| Formula | Space group | Functional | Remark | Highest phonon wavenumber at q = 0 (without LO–TO splitting) [cm^-1] |
|---|---|---|---|---|
| rhombohedral ordered SrGa0.5Al0.5 | R3m | HSE06+D3(BJ) | doubtful: differences from other cells or methods may come from unequal k-meshes, smearings or other settings; without LO-TO splitting | 329 |